Crystal	Symmetry	System	Theory	Result
ordered Sn₀.₅Si₃.₅C	Cm	(001) in-plane biaxial strain of +0.8%	r2SCAN	longest Si–neighbour distance in the first coordination sphere 2.543 Å; lattice strain perpendicular to the (001) planes -0.442 %
UCo₂Si₂	Fmmm	(001) in-plane biaxial strain of +1%	PBEsol	longest Si–neighbour distance in the first coordination sphere 2.349 Å; lattice strain perpendicular to the (001) planes -1.297 %
NiSi	Pmmn	-	r2SCAN	longest Si–neighbour distance in the first coordination sphere 2.373 Å
C₂Si₃	Imma	under 1.5 GPa pressure	r2SCAN	longest Si–neighbour distance in the first coordination sphere 1.901 Å; dilatation ΔV/V -1.007 %